Simulation summary

Q: What does r2SCAN give for a Ga atom (bonded to 4 O; 3.99 Å from the defect) at an O vacancy holding two H (charge +2; as one H on metal and a hydroxyl; the missing O was bonded to 2 In and 2 Zn; nearest metals In at 2.1 Å, In at 2.2 Å, Zn at 2.6 Å, Zn at 3.1 Å and Zn at 3.2 Å) in amorphous 2:1:3 indium-gallium-zinc oxide (remark: such values missed their lab check; a learned potential made the glass)?
A: The quadrupole interaction constant C_Q of the ⁷¹Ga nucleus is -15.6 MHz and the EFG asymmetry parameter η is 0.80.

Task: estimate the LAK on r2SCAN geometries result for a Ga atom (bonded to 3 O and 1 H; to 4 O without the defect; 1.75 Å from the defect) at an O vacancy holding one H (charge +1; as H on metal; the missing O was bonded to 3 Ga; nearest metals Ga at 1.9 Å, Ga at 2.2 Å, Ga at 2.5 Å, Ga at 3.4 Å and Ga at 3.4 Å) in amorphous In-Ga oxide (In:Ga = 1:5) (remark: such values missed their lab check; a learned potential made the glass; includes a lasting rearrangement of the glass).
Answer: quadrupole interaction constant C_Q of the ⁷¹Ga nucleus 24.1 MHz

Q: What does r2SCAN give for a Ga atom (bonded to 5 O; 3.18 Å from the defect) at interstitial H (charge +1; as a hydroxyl; nearest metals In at 2.5 Å, In at 2.6 Å, In at 2.8 Å, Ga at 2.8 Å and In at 3.1 Å) in non-crystalline In-Ga oxide of metal composition In:Ga = 2:1 (remark: such values missed their lab check; a learned potential made the glass)?
A: The quadrupole interaction constant C_Q of the ⁷¹Ga nucleus is 16.2 MHz and the EFG asymmetry parameter η is 0.46.

Task: estimate the LAK on r2SCAN geometries result for a Ga atom (bonded to 4 O; 3.48 Å from the defect) at an O vacancy holding two H (charge 0; as two H on metals; the missing O was bonded to 2 In and 2 Ga; nearest metals Ga at 2.2 Å, In at 2.3 Å, In at 2.4 Å, Ga at 2.5 Å and In at 3.4 Å) in amorphous 2:3:1 indium-gallium-zinc oxide (remark: such values missed their lab check; a learned potential made the glass).
Answer: quadrupole interaction constant C_Q of the ⁷¹Ga nucleus -8.0 MHz

Task: estimate the HSE06 on r2SCAN geometries result for a Ga atom (bonded to 4 O; 3.45 Å from the defect) at an O vacancy holding one H (charge +1; as H on metal; the missing O was bonded to 3 Ga; nearest metals Ga at 1.8 Å, Ga at 2.0 Å, Ga at 2.5 Å, Ga at 3.4 Å and In at 3.6 Å) in amorphous 1:4:1 indium-gallium-zinc oxide (remark: such values missed their lab check; a learned potential made the glass).
Answer: quadrupole interaction constant C_Q of the ⁷¹Ga nucleus -13.6 MHz

Q: What does LAK on r2SCAN geometries give for a Ga atom (with a share of the trapped electrons; neighbours O at 1.83, 1.88 and 1.93 Å; nearest metal Ga at 2.45 Å; 1.48 Å from the defect) at an O vacancy with one H 2.1 Å away (charge -1; as H on metal; the missing O was bonded to 3 Ga; the metals nearest to the vacant site are Ga at 1.5 Å, Ga at 1.6 Å, Ga at 2.1 Å, Ga at 3.2 Å and Zn at 3.3 Å) in non-crystalline Ga-Zn oxide of metal composition Ga:Zn = 5:1 (remark: such values missed their lab check; a learned potential made the glass; metals trap two of the electrons)?
A: The quadrupole interaction constant C_Q of the ⁷¹Ga nucleus is 20.4 MHz and the EFG asymmetry parameter η is 0.57.

Q: What does HSE06 on r2SCAN geometries give for a Ga atom (bonded to 4 O; 3.73 Å from the defect) at an O vacancy with one H 3.0 Å away (charge -1; as H on metal; the missing O was bonded to 3 Ga; the metals nearest to the vacant site are Ga at 1.5 Å, Ga at 1.8 Å, Ga at 2.3 Å, Ga at 3.2 Å and Ga at 3.5 Å) in am-Ga₂O₃ (remark: such values missed their lab check; a learned potential made the glass; metals trap two of the electrons)?
A: The quadrupole interaction constant C_Q of the ⁷¹Ga nucleus is -23.5 MHz.

Q: What does r2SCAN give for a Ga atom (bonded to 5 O; to 4 O without the defect; 3.23 Å from the defect) at an O vacancy holding one H (charge -1; as H on metal; the missing O was bonded to 2 Ga and 1 Zn; nearest metals Zn at 1.8 Å, Ga at 1.8 Å, Ga at 2.4 Å, Ga at 3.0 Å and Ga at 3.2 Å) in non-crystalline Ga-Zn oxide of metal composition Ga:Zn = 2:1 (remark: such values missed their lab check; a learned potential made the glass; it may ionize in a larger cell; metals trap two of the electrons)?
A: The quadrupole interaction constant C_Q of the ⁷¹Ga nucleus is -7.5 MHz and the EFG asymmetry parameter η is 0.62.